Computed values

Task: estimate the harmonic transition-state theory on optB88-vdW//rev-vdW-DF2 result for Co(CO)3(NO)* → Co(CO)2(NO)* + CO* on CO-precovered (3.4 nm⁻²) Co/Si-terminated CoSi(100) (1.17 nm² cell) (remark: the same calculation in rev-vdW-DF2 missed its lab check on clean surfaces' barriers; no saddle, as the path falls straight to the products; may be too fast, as any rise to the separated fragments isn't counted; further bonds break past the saddle).
Answer: log10 of the reactive sticking probability at 300 °C, assuming no blocking by the layer 0.0

Q: What does r2SCAN+rVV10 on rescaled rev-vdW-DF2 geometries give for subsurface interstitial H under the Ru(10-11) surface (the most weakly bound atom of an adsorbed layer of 15.1 H atoms/nm² (10 per cell), with the others left on the surface, most stable site up to 2.15 Å deep) (remark: the same calculation in rev-vdW-DF2 missed its lab check on pure metals)?
A: The energy referenced to hydrogen adsorbed on the surface is 0.88 eV.

Task: estimate the r²SCAN result for vacancy-assisted diffusion of substitutional Bi on C sites in diamond (C) (path: the lowest for long-range travel, charge -1) (remark: depends on the cell's size; this method missed its lab check).
Answer: lowest principal component of the activation elastic dipole tensor, transition state minus the orientation average of the ground state (positive if the crystal expands) -30.7 eV, middle eigenvalue of ΔP = P_saddle − ⟨P_ground state⟩, with ⟨ ⟩ the average over orientations (positive for lattice expansion) 30.5 eV and largest principal value of the saddle-point elastic dipole tensor relative to the orientationally averaged ground-state dipole tensor (positive for lattice expansion) 52.1 eV

Q: What does ωB97M-V/C-PCM//B3LYP-D4 give for the cleavage of the Si–Si bond in the Si cluster model SiH(SiH3)2-SiH3 by aqueous OH⁻ (6 further explicit waters, etchant at 1 mol/L, associative path) (remark: this method missed its lab check)?
A: The reactant-complex free energy at 25 °C, referenced to the free reactants is 35.1 kJ mol⁻¹, the ΔG‡(TS1) vs. separated reactants (Si–O formation, 25 °C) is 48.1 kJ mol⁻¹, the Gibbs free energy of the first intermediate (adduct) relative to the separated reactants at 25 °C is 29.9 kJ mol⁻¹, the ΔG(separated reactants → TS2) for Si–Si bond cleavage at 25 °C is 63.0 kJ mol⁻¹, the Gibbs free energy change at 25 °C from the separated reactants to the second intermediate, with the bond broken and a new group bonded to the central atom is 45.3 kJ mol⁻¹ and the ΔG(TS3, H transfer) vs. separated reactants at 25 °C is 46.4 kJ mol⁻¹.